Simulation summary

Crystal; Space group; System; Theory; Remark; Result
Cu2CdGeSe3S; Cm; (010) surface; the study of adsorption in HSE06 (starting from r2SCAN+rVV10's structures); at this coverage; adsorption energy of H by HSE06 0.78 eV
strontium tin phosphide SrSn2P2; R-3m, rhombohedral; (0001) face; the study of adsorption in HSE06 (starting from r2SCAN's structures); at this coverage; adsorption energy of H by HSE06 1.17 eV
hexagonal cupric selenide; -; (0001) face; the study of adsorption in HSE06 (starting from r2SCAN's structures); -; adsorption energy of H by HSE06 0.50 eV
yttrium nickel sulfide Y2NiS; Cmcm, orthorhombic; (010) face; the study of adsorption in HSE06 (starting from r2SCAN's structures); -; "adsorption energy of H by HSE06 -0.99 eV; adsorption energy of CO by HSE06 -2.252 eV; adsorption energy of H less that of CO by HSE06 1.26 eV"